- N1 Na3 O3 (space group I4cm): DFT (r2SCAN) effective mass of electrons in the (001) plane 12 mₑ, electron m* (∥ c) 15 mₑ
- germanium diarsenide (space group Pbam): r²SCAN+rVV10 electron m* (∥ c) 0.12 mₑ, a-axis electron effective mass 0.31 mₑ, b-axis electron effective mass 0.34 mₑ
- B2 Cs1 H8 Rb1 (space group P-3m1): DFT (r2SCAN) effective mass of electrons in the (001) plane 0.69 mₑ, electron m* (∥ c) 0.57 mₑ
- 2H delafossite silver indium oxide: DFT (r2SCAN) effective mass of electrons in the (001) plane 0.37 mₑ, electron m* (∥ c) 0.27 mₑ
- CsCdCmSe3 (space group Cmcm): r²SCAN+rVV10 a-axis electron effective mass 1.6 mₑ, electron m* (∥ c) 1.9 mₑ, b-axis electron effective mass 3.5 mₑ
- barium trimolybdate (space group P21/c): DFT (r2SCAN) b-axis electron effective mass 0.72 mₑ, electron effective mass me* at 16° to [101] 4.8 mₑ, electron effective mass me* at 26° to [10−1] 19 mₑ
- Ca1 Cl6 K1 Rh1 (space group P-31c): r²SCAN+rVV10 effective mass of electrons in the (001) plane 19 mₑ, electron m* (∥ c) 27 mₑ
- Bi1 Cs1 Hg2 S4 (space group I222): r²SCAN+rVV10 a-axis electron effective mass 0.30 mₑ, b-axis electron effective mass 0.54 mₑ, electron m* (∥ c) 1.5 mₑ